Computed values

With DFT (r2SCAN), we obtain for Na2LuScO4 [R-3m, no. 166] a density ρ of 5.55 g cm⁻³, an energy relative to competing phases of 15 meV atom⁻¹ and an E_coh per atom of 5.81 eV/atom.
With DFT (r2SCAN), we obtain for Ti3O2S4 [C2/m, no. 12] a density ρ of 3.04 g cm⁻³, an energy relative to competing phases of 40 meV atom⁻¹ and an E_coh per atom of 5.57 eV/atom.
With DFT (r2SCAN), we obtain for Si10O19 [P1, no. 1] a density ρ of 2.30 g cm⁻³, an energy relative to competing phases of 42 meV atom⁻¹ and an E_coh per atom of 6.40 eV/atom.
Calculations on Na7S2Cl3 [P3m1] with r2SCAN+rVV10 yield a density ρ of 1.85 g cm⁻³, an energy relative to competing phases of 73 meV atom⁻¹ and an E_coh per atom of 3.14 eV/atom.